[r2SCAN meta-GGA] GaSb [F-43m], interstitial Cu at the Ga core of the 30° Shockley partial, Burgers vector 1/6⟨112⟩, line along ⟨110⟩, glide plane (111), core structure: glide set, with its core atoms paired along the line, one defect per 17.3 Å of line: Cu nearest-neighbour distance at the dislocation core (q = +1) = 2.49 Å, q_Löwdin(Cu) at the dislocation core, defect charge q = +1 = 0.77 e, distance r from the core center, most stable site, charge state +1 = 1.7 Å, excess Voronoi volume of its most stable site in the clean dislocation core, for charge state +1 = 2.7 %
[r2SCAN meta-GGA] Ge [Fd-3m], Cu on Ge's site at the 90° Shockley partial, Burgers vector 1/6⟨112⟩, line along ⟨110⟩, glide plane (111), core structure: glide set, with the single-period reconstruction, one defect per 16.1 Å of line: nearest-neighbour distance of Cu in the bulk, charge state -2 = 2.30 Å, net charge on the copper atom from Löwdin population analysis, for the bulk defect with total charge -2 = 0.80 e, m_Hirshfeld(Cu) in the bulk, q = -2 = 0.14 Bohr magnetons
[r2SCAN meta-GGA] CdTe [No. 216], copper interstitial at the Cd-core 30-degree Shockley partial, Burgers vector 1/6⟨112⟩, line along ⟨110⟩, glide plane (111), core structure: glide set, unreconstructed, one defect per 18.5 Å of line: nearest-neighbour distance of Cu in the bulk, charge state +1 = 2.64 Å, net charge on the copper atom from Löwdin population analysis, for the bulk defect with total charge +1 = 0.50 e